First-principles data

Q: What does a mean-field microkinetic model on r2SCAN+rVV10//rev-vdW-DF2 (worse than guessing on published processes) give for thermal ALD of Al3Sc on Al/Sc-terminated Al3Sc(111) from Sc(MeCp)3, then Al(N(CH3)2)3, then H2 (doses: 10 Pa for 2 s then 100 Pa for 10 s then 100 Pa for 10 s, with 5 s purges) (remark: this model missed its lab check; growth from the precursor alone may be false; the precursor already loosens a ligand as it lands; the model has no sink for the precursor's carbon, so any that stays limits growth; saturation is unsure, as dense layers rebuild the surface; no growth of Al3Sc, with solid AlN favoured; that may be false, as this functional puts deposition too far uphill)?
A: The net number of Al atoms deposited per unit area per cycle at 100 °C is 0.00 atoms/nm², the net number of Sc atoms deposited per unit area per cycle at 100 °C is 0.00 atoms/nm², the net number of Al atoms deposited per unit area per cycle at 200 °C is 0.00 atoms/nm², the net number of Sc atoms deposited per unit area per cycle at 200 °C is 0.00 atoms/nm², the net number of Al atoms deposited per unit area per cycle at 300 °C is 0.00 atoms/nm² and the net number of Sc atoms deposited per unit area per cycle at 300 °C is 0.00 atoms/nm².

Task: estimate the a mean-field microkinetic model on RPBE//rev-vdW-DF2 (worse than guessing on published processes) result for thermal ALD of Al3Ti on Al-terminated Al3Ti(110) using TiBr4 and then Al(C2H5)3 (doses: 10 Pa for 2 s then 100 Pa for 10 s, with 5 s purges) (remark: this model missed its lab check; saturation is unsure, as dense layers rebuild the surface; etching; that may be false, as this functional puts deposition too far uphill; the amount may depend on the film's assumed reach; the co-reactant alone keeps depositing its own metal).
Answer: net number of Al atoms deposited per unit area per cycle at 400 °C -11 atoms/nm² and net number of Ti atoms deposited per unit area per cycle at 400 °C -3.7 atoms/nm²

Task: estimate the a mean-field microkinetic model on r2SCAN+rVV10//rev-vdW-DF2 (worse than guessing on published processes) result for RhAl atomic layer deposition (thermal, dose order Rh(acac)(CO)2, AlI3, H2, starting surface Al/Rh-terminated RhAl(110)) (doses: 10 Pa for 2 s then 100 Pa for 10 s then 100 Pa for 10 s, with 5 s purges, acac: acetylacetonate) (remark: this model missed its lab check; the model has no sink for the precursor's carbon, so any that stays limits growth; saturation is unsure, as dense layers rebuild the surface; self-limited growth, with solid Al2O3 favoured).
Answer: net number of Al atoms deposited per unit area per cycle at 300 °C 2.1 atoms/nm², net number of Rh atoms deposited per unit area per cycle at 300 °C 2.1 atoms/nm², net number of Al atoms deposited per unit area per cycle at 400 °C 4.9 atoms/nm² and net number of Rh atoms deposited per unit area per cycle at 400 °C 4.9 atoms/nm²

Task: estimate the a mean-field microkinetic model on optB88-vdW//rev-vdW-DF2 (worse than guessing on published processes) result for thermal ALD of Al3Ta on Al-terminated Al3Ta(110) using TaF5 and then AlH(CH3)2 (doses: 10 Pa for 2 s then 100 Pa for 10 s, with 5 s purges) (remark: this model missed its lab check; self-limited growth, off the film's composition, with solid TaC favoured).
Answer: net number of Al atoms deposited per unit area per cycle at 200 °C 3.3 atoms/nm² and net number of Ta atoms deposited per unit area per cycle at 200 °C 5.5 atoms/nm²

Task: estimate the a mean-field microkinetic model on r2SCAN+rVV10//rev-vdW-DF2 (worse than guessing on published processes) result for CoAl-on-CoAl(110) thermal ALD (Al/Co-terminated starting surface, CoH(PF3)4 pulse, then Al(CH3)2Cl pulse, then H2 pulse) (doses: 10 Pa for 2 s then 100 Pa for 10 s then 100 Pa for 10 s, with 5 s purges) (remark: this model missed its lab check; growth from the precursor alone may be false; the slab's lower magnetic state isn't used; no growth of CoAl, with solid AlF3 favoured; that may be false, as this functional puts deposition too far uphill).
Answer: net number of Al atoms deposited per unit area per cycle at 100 °C 0.00 atoms/nm², net number of Co atoms deposited per unit area per cycle at 100 °C 0.00 atoms/nm², net number of Al atoms deposited per unit area per cycle at 200 °C 0.00 atoms/nm² and net number of Co atoms deposited per unit area per cycle at 200 °C 0.00 atoms/nm²

Q: What does a mean-field microkinetic model on optB88-vdW//rev-vdW-DF2 (worse than guessing on published processes) give for thermal ALD of RuAl on Al-terminated RuAl(100) from Ru(C6H6)(chd), then Al(C2H5)3 (doses: 10 Pa for 2 s then 100 Pa for 10 s, with 5 s purges, chd: 1,3-cyclohexadiene) (remark: this model missed its lab check; growth from the precursor alone may be false; the model has no sink for the precursor's carbon, so any that stays limits growth; no growth of RuAl; that may be false, as this functional puts deposition too far uphill; not yet steady)?
A: The net number of Al atoms deposited per unit area per cycle at 100 °C is 0.028 atoms/nm² and the net number of Ru atoms deposited per unit area per cycle at 100 °C is 0.00 atoms/nm².

Task: estimate the a mean-field microkinetic model on RPBE//rev-vdW-DF2 (worse than guessing on published processes) result for thermal ALD of CuAl2 on Al-terminated θ-CuAl2(001) from Cu(hfac)(vtms), then AlCl3, then H2 (doses: 10 Pa for 2 s then 100 Pa for 10 s then 100 Pa for 10 s, with 5 s purges, hfac: hexafluoroacetylacetonate, vtms: vinyltrimethylsilane, SiC5H12) (remark: this model missed its lab check; the model has no sink for the precursor's carbon, so any that stays limits growth; saturation is unsure, as dense layers rebuild the surface; no growth of CuAl2, with solid C favoured; that may be false, as this functional puts deposition too far uphill).
Answer: net number of Al atoms deposited per unit area per cycle at 100 °C 0.00 atoms/nm² and net number of Cu atoms deposited per unit area per cycle at 100 °C 0.00 atoms/nm²

Task: estimate the a mean-field microkinetic model on optB88-vdW//rev-vdW-DF2 (worse than guessing on published processes) result for thermal ALD of TiAl on Al-terminated γ-TiAl(110) from TiI4, then Al(N(CH3)2)3, then H2 (doses: 10 Pa for 2 s then 100 Pa for 10 s then 100 Pa for 10 s, with 5 s purges) (remark: this model missed its lab check; saturation is unsure, as dense layers rebuild the surface; no growth of TiAl, with solid TiC favoured; that may be false, as this functional puts deposition too far uphill; not yet steady; the outcome rests on a by-product's vapour pressure, which is very unsure).
Answer: net number of Al atoms deposited per unit area per cycle at 200 °C 0.00 atoms/nm² and net number of Ti atoms deposited per unit area per cycle at 200 °C 0.013 atoms/nm²

Task: estimate the a mean-field microkinetic model on r2SCAN+rVV10//rev-vdW-DF2 (worse than guessing on published processes) result for thermal ALD of IrAl on Al/Ir-terminated IrAl(110) from Ir(acac)3, then Al(N(CH3)2)3, then H2 (doses: 10 Pa for 2 s then 100 Pa for 10 s then 100 Pa for 10 s, with 5 s purges, acac: acetylacetonate) (remark: this model missed its lab check; the model has no sink for the precursor's carbon, so any that stays limits growth; no growth of IrAl, with solid Al2O3 favoured; that may be false, as this functional puts deposition too far uphill).
Answer: net number of Al atoms deposited per unit area per cycle at 100 °C 0.00 atoms/nm² and net number of Ir atoms deposited per unit area per cycle at 100 °C 0.00 atoms/nm²

Task: estimate the a mean-field microkinetic model on optB88-vdW//rev-vdW-DF2 (worse than guessing on published processes) result for NiAl growth by thermal ALD (Ni(CH2CHCH2)2 → Al(CH3CH(CH2)CH3)3) on NiAl(110) with Al/Ni termination (doses: 10 Pa for 2 s then 100 Pa for 10 s, with 5 s purges) (remark: this model missed its lab check; growth from the precursor alone may be false; the model has no sink for the precursor's carbon, so any that stays limits growth; no growth of NiAl, with solid C favoured; that may be false, as this functional puts deposition too far uphill; not yet steady).
Answer: net number of Al atoms deposited per unit area per cycle at 200 °C 0.017 atoms/nm² and net number of Ni atoms deposited per unit area per cycle at 200 °C 0.010 atoms/nm²